DFT results

Mn_Mo at the (211) twin boundary in C11b MoSi2, solute on the roomiest Mo site, 0.85 nm² of boundary per solute atom
functional: r2SCAN
remark: not checked against measurements
impurity segregation energy with respect to a substitutional lattice site in bulk MoSi2 (negative if bound): -0.17 eV